Simulation summary

DFT-PBE gives Pb₂HfSnO₆ in #225 a formation energy of -1.90 eV per atom.